DFT results

According to rev-vdW-DF2//r2SCAN+rVV10, the reaction Co(DME)* + 2 Cl* → CoCl2(DME)(g) (DME = 1,2-dimethoxyethane) at the added Co atom (originally bonded to 4 Cl) on CoCl2(10-14) with a single CoCl2 unit added (A = 1.49 nm² per surface cell) (remark: not checked against measurements) has a desorption energy (E_des) of the etch product of 1.56 eV. According to HSE06-D3(BJ)//r2SCAN+rVV10, the reaction Al(SCH3)3* → Al vacancy + Al(SCH3)3(g) at a top Al atom (originally bonded to 5 F) on α-AlF3(01-12) at its fivefold-coordinated site (A = 1.92 nm² per surface cell) (remark: not checked against measurements; a state may be metastable) has a desorption energy (E_des) of the etch product of 3.77 eV. At the RPBE//r2SCAN+rVV10 level, the reaction Zr(OH)3* + F* → Zr vacancy + ZrF(OH)3(g) at a top Zr atom (originally bonded to 6 F; already out on the surface, 6.4 Å from its lattice site) on fluorinated m-ZrO2(-111) with 18.0 F/nm² (after surface restructuring, in a cell of 1.33 nm²) (remark: not checked against measurements; a state may be metastable; includes a rearrangement of the surface; the surface has many rebuilt forms, and lower ones may exist; the surface is metastable, as it has a lower form) shows a desorption energy (E_des) of the etch product of -0.32 eV. According to ωB97M-V//r2SCAN+rVV10, the reaction GaI* + 2 F* → GaF2I(g) at the added Ga atom (originally bonded to 6 F) on GaF3(01-12) with a single GaF3 unit added (A = 2.01 nm² per surface cell) (remark: not checked against measurements) has a desorption energy (E_des) of the etch product of 2.70 eV. According to ωB97M-V//r2SCAN+rVV10, the reaction La(SCH3)* + 2 Cl* → La vacancy + LaCl2(SCH3)(g) at a top La atom (originally bonded to 8 Cl) on (10-10) facet of LaCl3 (A = 1.96 nm² per surface cell) (remark: not checked against measurements) has a desorption energy (E_des) of the etch product of 5.89 eV. At the rev-vdW-DF2//r2SCAN+rVV10 level, the reaction HfI4* → HfI4(g) at the added Hf atom (originally bonded to 6 F) on HfF4(100) with one added HfF4 unit (1.52 nm² cell) (remark: not checked against measurements) shows a desorption energy (E_des) of the etch product of 0.88 eV. At the RPBE//r2SCAN+rVV10 level, the reaction BaCl2* → Ba vacancy + BaCl2(g) at a top Ba atom (originally bonded to 7 F) on (111) facet of BaF2 (A = 1.48 nm² per surface cell) (remark: not checked against measurements) shows a desorption energy (E_des) of the etch product of 4.11 eV. At the HSE06-D3(BJ)//r2SCAN+rVV10 level, the reaction Sn(tfac)4* + 4 H* (on O) → Sn vacancy holding 4 H + Sn(tfac)4(g) (tfac = trifluoroacetylacetonate) at a top Sn atom (originally bonded to 5 O) on bare rutile SnO2(110) (1.29 nm² cell) (remark: not checked against measurements; a state may be metastable; crowded by its periodic images; sensitive to the slab's thickness) shows a desorption energy (E_des) of the etch product of 3.42 eV. According to rev-vdW-DF2//r2SCAN+rVV10, the reaction PbCl2* → Pb vacancy + PbCl2(g) at a top Pb atom (originally bonded to 7 F) on β-PbF2(111) (1.35 nm² cell) (remark: not checked against measurements; may include a rearrangement of the surface; the vacancy's form may be peculiar to r2SCAN+rVV10) has a desorption energy (E_des) of the etch product of 2.74 eV. At the r2SCAN+rVV10 level, the reaction Al(OH)3* → Al vacancy + Al(OH)3(g) at a top Al atom (originally bonded to 3 F and 3 O) on (0001) surface of fluorinated α-Al2O3, 10.2 F atoms/nm² (after surface restructuring, in a cell of 1.37 nm²) (remark: not checked against measurements; a state may be metastable; the surface has many rebuilt forms, and lower ones may exist) shows a desorption energy (E_des) of the etch product of 6.35 eV. At the r2SCAN+rVV10 level, the reaction Hf(acac)2* + 2 F* → Hf vacancy + HfF2(acac)2(g) at a top Hf atom (originally bonded to 6 F) on glassy HfOF2 (A = 1.39 nm² per surface cell) (remark: not checked against measurements; a state may be metastable; one site of one small amorphous model) shows a desorption energy (E_des) of the etch product of 3.35 eV. According to HSE06-D3(BJ)//r2SCAN+rVV10, the reaction Sc(THF)* + 3 F* → Sc vacancy + ScF3(THF)(g) at a top Sc atom (originally bonded to 5 F) on ScF3(100), fivefold site (A = 1.62 nm² per surface cell) (remark: not checked against measurements; includes a rearrangement of the surface; the vacancy's form may be peculiar to r2SCAN+rVV10) has a desorption energy (E_des) of the etch product of 6.15 eV. At the r2SCAN+rVV10 level, the reaction YCl3(NH3)* + 3 H* (on O) → Y vacancy holding 3 H + YCl3(NH3)(g) at a top Y atom (originally bonded to 5 O) on bare bixbyite Y2O3(111) (1.94 nm² cell) (remark: not checked against measurements; a state may be metastable) shows a desorption energy (E_des) of the etch product of 6.62 eV.